Within r2SCAN, the (001) surface of K2HgCl4 (C2/m) (20.6 Å film) is found to have a calculated electronic band gap of 3.03 eV.